Computed values

| formula | case | functional | remark | energy change on ligand uptake [eV] |
|---|---|---|---|---|
| F-covered monoclinic HfO2(-111), 18.3 F atoms/nm² | reaction Hf* + F* + HCl(g) → HfCl* + HF(g) at a top Hf atom (originally bonded to 6 F; already out on the surface, 6.3 Å from its lattice site), in a rebuilt form of the surface, 1.31 nm² cell | ωB97M-V//r²SCAN+rVV10 | not checked against measurements; the surface has many rebuilt forms, and lower ones may exist; the surface is metastable, as it has a lower form | 0.20 |
| sixfold-coordinated site on ScF3(100) | reaction Sc* + TMEDA(g) → Sc(TMEDA)* (TMEDA = tetramethylethylenediamine) at a top Sc atom (originally bonded to 6 F), 1.62 nm² cell | ωB97M-V//r²SCAN+rVV10 | not checked against measurements | -2.69 |
| α-AlF3(01-12) with one extra AlF3 formula unit | reaction Al* + THF(g) → Al(THF)* at the added Al atom (originally bonded to 5 F), 1.92 nm² cell | ωB97M-V//r²SCAN+rVV10 | not checked against measurements; a state may be metastable | -1.18 |
| (101) surface of ZnF2 | reaction Zn(CH3)* + F* + CH4(g) → Zn(CH3)2* + HF(g) at a top Zn atom (originally bonded to 5 F), 1.32 nm² cell | rev-vdW-DF2//r²SCAN+rVV10 | not checked against measurements; a state may be metastable | 1.97 |
| HfF4(100) with one added HfF4 unit | reaction Hf(OCH3)* + F* + Si(CH3)3(OCH3)(g) → Hf(OCH3)2* + SiF(CH3)3(g) at the added Hf atom (originally bonded to 6 F), 1.52 nm² cell | r²SCAN+rVV10 | not checked against measurements | -0.49 |
| ZrF4 in amorphous form | reaction Zr* + F* + H2(g) → ZrH* + HF(g) at a top Zr atom (originally bonded to 6 F), 1.39 nm² cell | ωB97M-V//r²SCAN+rVV10 | not checked against measurements; one site of one small amorphous model | 2.03 |
| CuBr(110) | reaction Cu* + Br* + Hhfac(g) → Cu(hfac)* + HBr(g) at a top Cu atom (originally bonded to 3 Br), 1.78 nm² cell | ωB97M-V//r²SCAN+rVV10 | not checked against measurements; a state may be metastable; the whole slab distorted, so it may not be the real surface | 1.09 |
| fluorinated α-Al2O3 (0001) surface with an F coverage of 10.2 nm⁻² | reaction Al(CH3COO)2* + F* + CH3COOH(g) → Al(CH3COO)3* + HF(g) at a top Al atom (originally bonded to 3 F and 3 O), in a rebuilt form of the surface, 1.37 nm² cell | r²SCAN+rVV10 | not checked against measurements; the surface has many rebuilt forms, and lower ones may exist | 0.13 |
| (10-10) surface of LaCl3 | reaction La(CH3COO)2* + Cl* + CH3COOH(g) → La(CH3COO)3* + HCl(g) at a top La atom (originally bonded to 8 Cl), 1.96 nm² cell | ωB97M-V//r²SCAN+rVV10 | not checked against measurements | -0.18 |
| fluorinated rutile SnO2(110), with 9.3 F per nm² | reaction Sn* + PMe3(g) → Sn(PMe3)* at a top Sn atom (originally bonded to 5 O and 1 F), 1.29 nm² cell | RPBE//r²SCAN+rVV10 | not checked against measurements; a state may be metastable; sensitive to the slab's thickness | 0.98 |
| chlorinated monoclinic HfO2(-111), with 9.2 Cl per nm² | reaction Hf* + Cl* + Hacnac(g) → Hf(acnac)* + HCl(g) (acnac = 4-iminopent-2-en-2-olate) at a top Hf atom (originally bonded to 4 O and 3 Cl), 1.31 nm² cell | ωB97M-V//r²SCAN+rVV10 | not checked against measurements; includes the strain of a crowded layer; may include a rearrangement of the surface | -1.31 |
| GaN(0001), with three Cl for every four top Ga atoms | reaction Ga(tfac)* + Cl* + Htfac(g) → Ga(tfac)2* + HCl(g) (tfac = trifluoroacetylacetonate) at a top Ga atom (originally bonded to 3 N and 2 Cl), 1.05 nm² cell | RPBE//r²SCAN+rVV10 | not checked against measurements; a state may be metastable; crowded by its periodic images; the polar slab has an unscreened field | 2.28 |
| (100)-oriented NiO with a clean surface | reaction NiCl2* + TMEDA(g) → NiCl2(TMEDA)* (TMEDA = tetramethylethylenediamine) at a top Ni atom (originally bonded to 5 O), 1.38 nm² cell | RPBE//r²SCAN+rVV10 | not checked against measurements; its electronic state is in doubt | 0.31 |
| pristine (101) facet of anatase TiO2 | reaction Ti* + CH3COOH(g) → Ti(CH3COO)* + H* (on O) at a top Ti atom (originally bonded to 5 O), 1.55 nm² cell | ωB97M-V//r²SCAN+rVV10 | not checked against measurements | -1.42 |
| bare bixbyite In2O3(111) surface | reaction InCl3(THF)* + THF(g) → InCl3(THF)2* at a top In atom (originally bonded to 5 O), 1.78 nm² cell | rev-vdW-DF2//r²SCAN+rVV10 | not checked against measurements; a state may be metastable | -0.70 |
| fluorinated (111) facet of bixbyite Y2O3 carrying 3.1 F per square nanometre | reaction Y* + F* + HNMe2(g) → Y(NMe2)* + HF(g) at a top Y atom (originally bonded to 3 O and 3 F), 1.94 nm² cell | RPBE//r²SCAN+rVV10 | not checked against measurements | 2.60 |
| (100)-oriented MgO with a clean surface | reaction MgCl2(N2H4)* + N2H4(g) → MgCl2(N2H4)2* at a top Mg atom (originally bonded to 5 O), 1.41 nm² cell | RPBE//r²SCAN+rVV10 | not checked against measurements; a state may be metastable | -0.37 |
| (111) face of β-PbF2 | reaction PbCl* + F* + SiCl4(g) → PbCl2* + SiFCl3(g) at a top Pb atom (originally bonded to 7 F), 1.35 nm² cell | ωB97M-V//r²SCAN+rVV10 | not checked against measurements; may include a rearrangement of the surface | -0.83 |
| δ-ZnCl2 cut to expose its (100) plane | reaction ZnI* + Cl* + HI(g) → ZnI2* + HCl(g) at a top Zn atom (originally bonded to 4 Cl), 1.82 nm² cell | ωB97M-V//r²SCAN+rVV10 | not checked against measurements | -0.19 |